Computed values

When As2Mg2Y (P-3m1) is calculated with PBEsol, the elastic stiffness coefficient c33 is 109.5 GPa, the elastic stiffness coefficient c44 is 53.98 GPa, the ν (Hill average) is 0.262, the polycrystalline longitudinal elastic wave velocity vl is 5.250 km/s, the aggregate shear-wave velocity VS is 2.982 km/s and the Debye temperature (elastic) is 353.2 K.

When InNO2 (P3121) is calculated with r2SCAN, the elastic stiffness coefficient c33 is 38.66 GPa, the elastic stiffness coefficient c44 is 7.54 GPa, the ν (Hill average) is 0.341, the polycrystalline longitudinal elastic wave velocity vl is 2.729 km/s, the aggregate shear-wave velocity VS is 1.341 km/s and the Debye temperature (elastic) is 180.1 K.

When PdSi2Ti2 (P4/mbm) is calculated with PBEsol, the elastic stiffness coefficient c33 is 228.4 GPa, the elastic stiffness coefficient c44 is 128.9 GPa, the ν (Hill average) is 0.246, the polycrystalline longitudinal elastic wave velocity vl is 7.205 km/s, the aggregate shear-wave velocity VS is 4.180 km/s and the Debye temperature (elastic) is 566.5 K.

We ran r2SCAN on AuPdZr4 (P4/mmm) and found that its elastic stiffness coefficient c33 is 149.3 GPa, its elastic stiffness coefficient c44 is 69.76 GPa, its ν (Hill average) is 0.332, its polycrystalline longitudinal elastic wave velocity vl is 4.644 km/s, its aggregate shear-wave velocity VS is 2.328 km/s and its Debye temperature (elastic) is 283.6 K.

When FrScSe2 (P63/mmc) is calculated with PBEsol, the elastic stiffness coefficient c33 is 92.20 GPa, the elastic stiffness coefficient c44 is 25.67 GPa, the ν (Hill average) is 0.253, the polycrystalline longitudinal elastic wave velocity vl is 3.515 km/s, the aggregate shear-wave velocity VS is 2.021 km/s and the Debye temperature (elastic) is 218.2 K.

We ran PBEsol on CaIrSn (P4/nmm) and found that its elastic stiffness coefficient c33 is 107.6 GPa, its elastic stiffness coefficient c44 is 21.18 GPa, its ν (Hill average) is 0.283, its polycrystalline longitudinal elastic wave velocity vl is 3.747 km/s, its aggregate shear-wave velocity VS is 2.061 km/s and its Debye temperature (elastic) is 242.1 K.

When GeNiRu2Si2 (P4/mmm) is calculated with PBEsol, the elastic stiffness coefficient c33 is 401.1 GPa, the elastic stiffness coefficient c44 is 75.85 GPa, the ν (Hill average) is 0.340, the polycrystalline longitudinal elastic wave velocity vl is 6.279 km/s, the aggregate shear-wave velocity VS is 3.094 km/s and the Debye temperature (elastic) is 447.3 K.

We ran PBEsol+D3(BJ) on Al3BaGa4 (P4/mmm) and found that its elastic stiffness coefficient c33 is 138.1 GPa, its elastic stiffness coefficient c44 is 46.72 GPa and its ν (Hill average) is 0.248.

We ran HSE06 on Ti6CuGa2 (P-62m) and found that its elastic stiffness coefficient c33 is 219.9 GPa, its elastic stiffness coefficient c44 is 93.78 GPa, its ν (Hill average) is 0.266, its polycrystalline longitudinal elastic wave velocity vl is 6.497 km/s, its aggregate shear-wave velocity VS is 3.668 km/s and its Debye temperature (elastic) is 482.1 K.

When NiCu4 (I4/mmm) is calculated with PBEsol, the elastic stiffness coefficient c33 is 220.6 GPa, the elastic stiffness coefficient c44 is 103.9 GPa, the ν (Hill average) is 0.341, the polycrystalline longitudinal elastic wave velocity vl is 5.334 km/s, the aggregate shear-wave velocity VS is 2.623 km/s and the Debye temperature (elastic) is 393.3 K.

We ran PBEsol on AgIn3Sb2Te2 (P-4m2) and found that its elastic stiffness coefficient c33 is 57.02 GPa, its elastic stiffness coefficient c44 is 22.41 GPa and its ν (Hill average) is 0.328.

We ran PBEsol on Hf2Sc7 (P-31m) and found that its elastic stiffness coefficient c33 is 113.2 GPa, its elastic stiffness coefficient c44 is 23.24 GPa and its ν (Hill average) is 0.299.

We ran PBEsol on Al4Ni5Sc (P4/mmm) and found that its elastic stiffness coefficient c33 is 218.7 GPa, its elastic stiffness coefficient c44 is 99.95 GPa and its ν (Hill average) is 0.328.

We ran PBEsol on MoN6Nb2Zr3 (P-6m2) and found that its elastic stiffness coefficient c33 is 571.6 GPa, its elastic stiffness coefficient c44 is 135.8 GPa and its ν (Hill average) is 0.276.

We ran r2SCAN on CoNi2Si4V2 (I4mm) and found that its elastic stiffness coefficient c33 is 281.4 GPa, its elastic stiffness coefficient c44 is 53.13 GPa, its ν (Hill average) is 0.359, its polycrystalline longitudinal elastic wave velocity vl is 6.875 km/s, its aggregate shear-wave velocity VS is 3.225 km/s and its Debye temperature (elastic) is 457.2 K.

When SiTiZr (I4/mmm) is calculated with PBEsol, the elastic stiffness coefficient c33 is 302.5 GPa, the elastic stiffness coefficient c44 is 90.11 GPa and the ν (Hill average) is 0.288.

When Ga8Pd4Y (I4/mmm) is calculated with PBEsol, the elastic stiffness coefficient c33 is 201.3 GPa, the elastic stiffness coefficient c44 is 43.14 GPa and the ν (Hill average) is 0.326.

When BaGa2Pt2Sr (P-3m1) is calculated with PBEsol, the elastic stiffness coefficient c33 is 64.74 GPa, the elastic stiffness coefficient c44 is 16.09 GPa, the ν (Hill average) is 0.392, the polycrystalline longitudinal elastic wave velocity vl is 3.170 km/s, the aggregate shear-wave velocity VS is 1.338 km/s and the Debye temperature (elastic) is 155.3 K.

We ran PBEsol on MgSc6Sn (P-6m2) and found that its elastic stiffness coefficient c33 is 115.6 GPa, its elastic stiffness coefficient c44 is 41.92 GPa, its maximum zone-centre vibrational frequency of the computational cell is 252.2 cm-1, its ν (Hill average) is 0.247, its polycrystalline longitudinal elastic wave velocity vl is 5.426 km/s and its aggregate shear-wave velocity VS is 3.143 km/s.

When O4VW (P-421m) is calculated with PBEsol, the elastic stiffness coefficient c33 is 426.8 GPa, the elastic stiffness coefficient c44 is 136.2 GPa, the ν (Hill average) is 0.305, the polycrystalline longitudinal elastic wave velocity vl is 7.448 km/s, the aggregate shear-wave velocity VS is 3.943 km/s and the Debye temperature (elastic) is 603.5 K.

We ran PBEsol on Cs2SnBr4I2 (I4/mmm) and found that its elastic stiffness coefficient c33 is 14.53 GPa, its elastic stiffness coefficient c44 is 7.57 GPa, its ν (Hill average) is 0.281, its polycrystalline longitudinal elastic wave velocity vl is 1.987 km/s, its aggregate shear-wave velocity VS is 1.096 km/s and its Debye temperature (elastic) is 108.3 K.

We ran PBEsol on AlCu2PtSc4 (R-3m) and found that its elastic stiffness coefficient c33 is 179.6 GPa, its elastic stiffness coefficient c44 is 40.68 GPa, its ν (Hill average) is 0.320, its polycrystalline longitudinal elastic wave velocity vl is 5.024 km/s, its aggregate shear-wave velocity VS is 2.585 km/s and its Debye temperature (elastic) is 332.7 K.

When Hf3Ti3Ge2Si (P-62m) is calculated with PBEsol, the elastic stiffness coefficient c33 is 201.5 GPa, the elastic stiffness coefficient c44 is 111.5 GPa, the ν (Hill average) is 0.247, the polycrystalline longitudinal elastic wave velocity vl is 5.399 km/s, the aggregate shear-wave velocity VS is 3.128 km/s and the Debye temperature (elastic) is 401.2 K.

When LaRh6Sn4 (P-6m2) is calculated with HSE06, the elastic stiffness coefficient c33 is 222.2 GPa, the elastic stiffness coefficient c44 is 76.47 GPa and the ν (Hill average) is 0.338.